Calculated properties

[DFT-HSE06] baddeleyite (ZrO₂), lanthanum atom occupying a zirconium lattice site complexed with a nitrogen atom occupying an oxygen lattice site, charge +3, spin 1/2, on the O site with 3 Zr at a mean 2.09 Å, about C1 symmetry, nucleus: Zr with 7 O at 2.04 to 2.31 Å, 3.08 Å from the atom with the most spin (remark: the isotropic part is numerically unsure by about 3 MHz; the isotropic part lacks core polarization): A(⁹¹Zr) principal value (smallest in magnitude) = -12.9 MHz, ⁹¹Zr principal hyperfine coupling constant of intermediate magnitude = -13.2 MHz, largest-magnitude principal value of the ⁹¹Zr hyperfine tensor = -20.2 MHz